{"formula": "EuGd4N5", "sg": "I4/mmm", "xc": "HSE06 hybrid DFT", "calculated energy gap for one spin direction [eV]": 1.78}